Computed values

compound; symmetry; system; theory; calculated bandgap energy [eV]; lab value
ordered In₀.₅Al₀.₅P₀.₅As₀.₅; No. 156; [112̄0] axis strained uniaxially by +3%; GW (G₀W₀@PBE); 0.95; -
BaCaSn2O6; Amm2; -; DFT (PBEsol); 1.13; -
ordered In₀.₅GaAl₀.₅O₃; No. 146; ordered R3 structure with 23% unlike-atom pairs; PBE0@PBE; 5.02; -
calcium fluoride; No. 225; -; DFT (PBE); 7.12; band gap = 11.6 eV (band edge from absorption shoulder above the 11.2 eV exciton peak, VUV optical spectroscopy)
Al₃Pt; No. 166; at the lattice parameters of NiAl₃; LAK; 0.00; -
sodium stannite; No. 19; -; HSE06@PBE; 3.21; -
hafnium silicate; No. 65; +1.2% biaxial strain parallel to (100); GW (G₀W₀@PBE); 3.70; unstrained HfSiO4 (amorphous): band gap = 6.0 eV
Ge₂HfNbO₆; No. 107; under 6 GPa; MS2; 0.00; -